Computed values

r2SCAN gives SnSiGe2 (Pm, No. 6) a lattice constant a of 6.769 Å, a lattice constant b of 4.108 Å and a lattice constant c of 7.147 Å.